Calculated properties

Q: What does HSE06 give for the (C_N + B_Al) complex in wurtzite AlN (charge 0, spin 1/2, about C1 symmetry, nucleus: N with 4 Al at 1.87 to 1.90 Å, 3.04 Å from the atom with the most spin)?
A: The isotropic ¹⁴N hyperfine coupling a is 6.65 MHz, the axial ¹⁴N hyperfine coupling b (A∥ = a + 2b) is 2.79 MHz, the quadrupole coupling eQVzz/h of ¹⁴N is 0.36 MHz, the field-gradient asymmetry η is 0.30, the net spin on the atom (in its Voronoi cell) is 0.050 electrons and the net s spin on the atom (in its PAW sphere) is 0.003 electrons.